First-principles data

At the LDA level, tetragonal ZrHfPb<sub>2</sub>O<sub>6</sub> (space group P4/mmm, no. 123) shows a lowest optical phonon at the zone centre (negative if imaginary) of -133.6 cm⁻¹. Measurements on SrSe (Fm-3m) find a density of 4.54 g/cm³ and a = 6.23 Å (cF8). According to PBEsol, NaCl-type strontium selenide has a density of 4.630 g/cm³, a mean distance to the nearest neighbour of 3.103 Å, a lattice constant a of 6.206 Å and a mean distance from the Sr site to its 6 nearest neighbours of 3.103 Å. According to PET-MAD-S 1.6 (machine-learned potential), rhombohedral Pb<sub>3</sub>Sn<sub>2</sub>CGe<sub>4</sub> (space group R3m, no. 160) has an elastic constant C44 of 20.94 GPa, a Poisson's ratio (Hill average) of 0.312, a longitudinal speed of sound in a polycrystal of 3.500 km/s, a transverse speed of sound in a polycrystal of 1.831 km/s and an elastic Debye temperature of 200.3 K. At the SCAN level, trigonal Nb<sub>2</sub>ZrCN<sub>2</sub> (space group P3m1, no. 156) shows a density of states within about 0.2 eV of the Fermi level of 0.406 states/eV per atom. According to LDA, CsNaH2 (space group R-3m) has a calculated smallest direct gap of 2.132 eV. According to SevenNet-l3i5 (machine-learned potential), monoclinic Sn<sub>4</sub>S<sub>2</sub>TeSe (space group Pm, no. 6) (remark: doubtful: it includes the strain energy of another functional's geometry) has an energy of formation of -0.37 eV/atom. According to PBE, rorisite (CaFCl) (space group P4/nmm) (+2.4% biaxial strain in the (100) plane) has a mean electron mass of 0.75 m_e. Measurements on unstrained BaSnP2O8 (C2/m) find an optical gap of 3.65 eV (UV absorption edge, UV-Vis absorption). According to HSE06, BaSnP2O8 (space group C2/m) (-4.5% uniaxial strain along [010], other dimensions held) has a calculated band gap of 5.86 eV. At the PBEsol level, orthorhombic aluminum tantalate (AlTaO<sub>4</sub>) (space group Cmc2<sub>1</sub>, no. 36) shows a calculated band gap of 3.20 eV. At the PW91 level, InGaAlSb3 (space group P3m1) (+2.25% uniaxial strain along [1-100], other dimensions held) shows an energy relative to the unstrained cell of 3.934 meV/atom and a uniaxial stress, positive in tension of 1.697 GPa. According to PW91, rhombohedral scandium aluminate (ScAlO<sub>3</sub>) (space group R32, no. 155) (on the lattice of InAlO3) has a hole mass (harmonic mean over directions) of 1.148 m_e. According to MACE-MPA-0 (machine-learned potential), TbGaAs (space group P-6m2) has an elastic constant C11 of 79.00 GPa, an elastic constant C12 of 102.9 GPa, an elastic constant C13 of 52.16 GPa, an elastic constant C33 of 142.8 GPa and an elastic constant C44 of 44.79 GPa. According to WC, C15 Cr<sub>2</sub>Nb (+1% biaxial strain in the (001) plane) has a density of states within about 0.2 eV of the Fermi level of 1.116 states/eV per atom. According to GFN1-xTB (tight binding), monoclinic Ga<sub>6</sub>N<sub>5</sub>P (space group Cm, no. 8) (+4.5% uniaxial strain along [010], other dimensions held) has an energy relative to the unstrained cell of 13.35 meV/atom and a uniaxial stress, positive in tension of 6.276 GPa. According to PBEsol, trigonal GaIn<sub>2</sub>As<sub>3</sub> (space group P3m1, no. 156) has a volume of 26.4 Å³/atom. According to HSE06@PBE, tetragonal ZnCaRb<sub>2</sub>F<sub>6</sub> (space group P4/mmm, no. 123) (on the lattice of K2CaZnF6) has a calculated band gap of 7.33 eV. According to rev-vdW-DF2, GaBPSb (space group R3m) has an energy of formation of 0.01 eV/atom. At the rev-vdW-DF2 level, tetragonal MgSnO<sub>2</sub> (space group P4/nmm, no. 129) shows a calculated smallest direct gap of 1.849 eV. According to PBEsol, rhombohedral AlGa<sub>6</sub>As<sub>7</sub> (space group R3m, no. 160) has a mean electron mass of 0.03 m_e. At the HSE06 level, tetragonal Ti<sub>2</sub>PbSrO<sub>6</sub> (space group P4mm, no. 99) (P4mm order with 33% unlike pairs) (remark: doubtful: it includes the strain energy of another functional's geometry) shows an energy relative to the I4mm order of 5.112 meV/atom. At the PBEsol level, monoclinic Pd<sub>2</sub>Co<sub>3</sub>Si<sub>10</sub> (space group C2/m, no. 12) (on the lattice of Co3Ni2Si10) shows a density of states within about 0.4 eV of the Fermi level of 0.197 states/eV per atom. At the PBEsol level, α-Ti<sub>3</sub>C<sub>2</sub>Si (+1.6% biaxial strain in the (0001) plane, other dimensions held) shows a density of states within about 0.4 eV of the Fermi level of 0.310 states/eV per atom, an energy relative to the unstrained cell of 8.588 meV/atom and a mean in-plane stress, positive in tension of 7.217 GPa. According to PBEsol, Cd5SSe4 (space group R3m) has an elastic Debye temperature of 188.3 K. According to r2SCAN+rVV10, AgAuB2C2 (space group P-3m1) (-3% biaxial strain in the (0001) plane, other dimensions held) has a calculated band gap of 0.00 eV.